Computed values

Task: estimate the HSE06 ΔSCF on r2SCAN geometries result for an O atom (neighbours Ga at 1.82 Å (which has 4 O), Ga at 1.91 Å (5 O), Ga at 2.01 Å (6 O)) in amorphous Ga-Zn oxide (Ga:Zn = 5:1) (defect-free, quenched sample 7) (remark: not checked against measurements; a learned potential made the glass).
Answer: O 1s core-level shift (CLS) from the mean O binding energy in the pristine film -0.55 eV

Task: estimate the r2SCAN ΔSCF on HSE06 geometries result for an O atom (bonded to 2 Al at 1.79 to 1.83 Å and 1 Zn at 2.11 Å; 4.1 Å from the defect's centre; 0.6 Å into the amorphous Al2O3 from the interface) at an O vacancy with 2 N in place of 2 O beside it (charge +2; 1.2 Å into the amorphous Al2O3 from the interface) in a stack of a-Al2O3/a-InGaZn4O7 stack (remark: atoms' shifts narrowly missed their lab check; one small model of the interface; includes a wider rearrangement of the stack).
Answer: O 1s binding energy shift relative to the average inside the defect-free amorphous Al2O3 0.53 eV

Task: estimate the PBEsol ΔSCF on r2SCAN+rVV10 geometries result for an O atom (in Cl2HO3Si; bonded to O and Si) of the adsorbed product of the step O-SiHCl2* + O3 → O-SiCl2(OOOH)* (earlier: SiHCl3 binds at O-H and loses Cl as HCl) on low-cristobalite SiO2 (101) facet terminated by single silanols at 4.9/nm² (0.61 nm⁻² coverage) (remark: not checked against measurements; the product may have lower forms).
Answer: O 1s binding energy shift relative to O bonded to O in gas-phase O3 -2.91 eV

Q: What does r2SCAN ΔSCF on HSE06 geometries give for an O atom (bonded to 2 Si at 1.69 to 1.71 Å and 1 Hf at 2.40 Å; 3.3 Å from the defect's centre; 1.5 Å into the amorphous SiO2 from the interface) at interstitial O (charge -2; 1.4 Å into the amorphous SiO2 from the interface) in a stack of a-HfO2/a-SiO2 stack (remark: atoms' shifts narrowly missed their lab check; one small model of the interface; includes a wider rearrangement of the stack)?
A: The O 1s core-level shift relative to the same atom in the defect-free structure is -0.36 eV.

Task: estimate the PBEsol ΔSCF on r2SCAN+rVV10 geometries result for an O atom (bonded to Ru; one of 2 alike) of intact adsorbed RuO4 on hydroxylated m-HfO2(-111) with 2.3 terminal OH, 2.3 bridging OH and 2.3 H2O per nm² (0.76 nm⁻² coverage) (remark: not checked against measurements; a bond of the surface opens; less sure, as electrons probably drifted into a level that the hole pulls down).
Answer: O 1s binding energy shift relative to O bonded to Ru in gas-phase RuO4 -3.39 eV

Q: What does LAK ΔSCF on r2SCAN geometries give for an O atom (of a hydroxyl; neighbours In at 2.22 Å (which has 6 O), In at 2.25 Å (6 O), In at 2.27 Å (6 O); H at 0.985 Å; 0.98 Å from the defect) at interstitial H (charge +1; as a hydroxyl; nearest metals In at 2.4 Å, In at 2.7 Å, In at 2.8 Å, In at 2.9 Å and In at 3.7 Å) in amorphous In2O3 (remark: a learned potential made the glass; without the cell's charged background, about 0.2 eV higher per unit of positive charge)?
A: The O 1s core-level shift (CLS) from the mean O binding energy in the pristine film is 1.78 eV.

Q: What does r2SCAN ΔSCF give for O on C's site next to Sn on C's site in C (space group Fd-3m) (charge +2, atom: O with 3 C at 1.61 to 1.63 Å and 1 Sn at 1.93 Å, part of the defect) (remark: such values missed their lab check; one k-point can split like atoms by about 0.3 eV; less sure, as charge may have moved towards the hole)?
A: The O 1s binding energy minus that of interstitial oxygen in charge state 0 is 4.09 eV and the final-state screening term in ΔEB(O 1s) relative to O_i(q = 0) is -1.92 eV.

Task: estimate the r2SCAN ΔSCF on HSE06+D3(BJ) geometries result for an O atom (bonded to 2 H at 1.00 to 1.01 Å and 1 Al at 1.99 Å; 2.3 Å from the defect's centre; 1.0 Å into the amorphous Al2O3 from the interface) at an O dangling bond (backed by one Al) (charge -1; 1.4 Å into the amorphous Al2O3 from the interface) in a stack of single-layer WSe2 with an amorphous Al2O3 overlayer (remark: atoms' shifts narrowly missed their lab check; one small model of the interface; includes a wider rearrangement of the stack; a bond of the stack has broken).
Answer: O 1s core-level shift relative to the same atom in the defect-free structure 0.85 eV

Q: What does HSE06 ΔSCF on r2SCAN geometries give for an yttrium–yttrium defect pair (YSn–YSn) in alpha-SnO (space group P4/nmm, No. 129) (charge +2, atom: O with 2 Y at 2.12 to 2.19 Å, 1 Sn at 2.20 Å and 1 O at 2.70 Å, part of the defect) (remark: such values missed their lab check)?
A: The O 1s core-level binding energy shift from the defect-free crystal is -0.13 eV.

Task: estimate the r2SCAN ΔSCF on r2SCAN+rVV10 geometries result for an O atom (in O3Ru; bonded to Ru, and to P and In of the surface) of reacted RuO4 (split into O3Ru (on In and P) and O (on In and P)) on bare InP(110) (coverage 0.68 per nm²) (remark: not checked against measurements; other products may be lower).
Answer: O 1s binding energy shift relative to O bonded to Ru in gas-phase RuO4 -2.74 eV, O 1s BE shift, initial-state part (reference: O bonded to Ru in gas-phase RuO4) -1.12 eV and final-state component ΔE_final of the O 1s shift from O bonded to Ru in RuO4 gas -1.62 eV

Task: estimate the PBEsol ΔSCF on r2SCAN geometries result for an O atom (bonded to 2 Hf at 1.89 to 2.12 Å and 1 Ta at 2.22 Å; 3.1 Å from the defect's centre; 2.0 Å into the monoclinic HfO2(001) from the electrode's outer plane) at Cl on O's site (2.2 Å into the monoclinic HfO2(001) from the electrode's outer plane) in a stack of TaN(001)/m-HfO2(001)/TaN(001) MIM structure (remark: atoms' shifts narrowly missed their lab check; one small model of the interface; the stack has a lower, rebuilt form).
Answer: O 1s core-level shift relative to the same atom in the defect-free structure 0.48 eV, O 1s binding-energy shift excluding final-state screening, vs. the same atom with no defect 0.44 eV and final-state contribution to the O 1s core-level shift relative to the same atom without the defect 0.04 eV

Q: What does LAK ΔSCF on r2SCAN geometries give for a hydroxyl's O at interstitial H (charge -1; with two electrons trapped on metals) in amorphous In-Ga-Zn oxide (In:Ga:Zn = 4:2:3) (remark: a learned potential made the glass; without the cell's charged background, about 0.2 eV higher per unit of positive charge; most sites may ionize in a larger cell; some sites include a lasting rearrangement of the glass; most sites are probably less stable than at charge +1)?
A: The average O 1s chemical shift from the mean oxygen binding energy in the defect-free film (24 sites) is 1.25 eV, the minimum ΔEB(O 1s) over 24 sites, referenced to the mean for O in the defect-free film is 0.62 eV, the maximum ΔEB(O 1s) over 24 sites, referenced to the mean for O in the defect-free film is 2.20 eV and the O 1s core-level binding energy shift relative to the O average in the defect-free film, averaged over the 6 sites bonded to 2 In and 1 Zn is 1.29 eV.

Q: What does r2SCAN ΔSCF give for an O atom (neighbours Ga at 1.82 Å (which has 4 O), Ga at 1.88 Å (5 O), In at 2.10 Å (5 O); 3.81 Å from the defect) at an O vacancy holding one H (charge -1; as H on metal; the missing O was bonded to 2 In, 1 Ga and 1 Zn; nearest metals Zn at 1.8 Å, Ga at 2.0 Å, In at 2.2 Å, In at 2.6 Å and In at 3.3 Å) in amorphous In-Ga-Zn-O (In:Ga:Zn = 3:2:1) (remark: not checked against measurements; a learned potential made the glass; it may ionize in a larger cell; metals trap two of the electrons, and in HSE06 such forms are almost never as stable as charge +1; includes a lasting rearrangement of the glass; without the cell's charged background, about 0.2 eV higher per unit of positive charge)?
A: The O 1s core-level shift (CLS) from the mean O binding energy in the pristine film is 0.24 eV.

Task: estimate the PBEsol ΔSCF on HSE06 geometries result for an O atom (bonded to 1 Ge at 1.73 Å and 1 Hf at 2.00 Å with an angle of 171°; 3.7 Å from the defect's centre; 0.8 Å into the amorphous HfO2 from the interface) at a Ge dangling bond (backed by three Ge) (charge -1; 0.2 Å into the Ge from the interface) in a stack of HfO2 on Ge(001) (remark: atoms' shifts narrowly missed their lab check; one small model of the interface).
Answer: O 1s core-level shift relative to the same atom in the defect-free structure -0.28 eV, O 1s binding-energy shift excluding final-state screening, vs. the same atom with no defect -0.26 eV and final-state contribution to the O 1s core-level shift relative to the same atom without the defect -0.02 eV

Task: estimate the r2SCAN ΔSCF result for a niobium–germanium defect pair (NbZr–GeZr) in monoclinic ZrO2 (charge -1, atom: O with 1 Nb at 1.95 Å and 2 Zr at 2.16 to 2.25 Å, 1.9 Å from the defect) (remark: such values missed their lab check).
Answer: oxygen 1s core-electron binding energy minus its value at the same site in the defect-free lattice -0.21 eV, O 1s BE shift referenced to the mean over O sites in the pristine host 0.01 eV, initial-state O 1s binding-energy shift with respect to the corresponding site in the pristine crystal 0.04 eV and final-state term of the O 1s CLS (referenced to the equivalent site in the defect-free bulk) -0.25 eV

Q: What does HSE06 ΔSCF on r2SCAN geometries give for a vacancy–yttrium defect pair (VO–YLa) in hexagonal La2O3 (charge -2, on the O site with 6 La at 2.73 Å, atom: O with 1 Y at 2.35 Å and 3 La at 2.36 to 2.50 Å, 2.3 Å from the defect) (remark: such values missed their lab check)?
A: The oxygen 1s core-electron binding energy minus its value at the same site in the defect-free lattice is -0.40 eV and the O 1s BE shift referenced to the mean over O sites in the pristine host is -0.26 eV.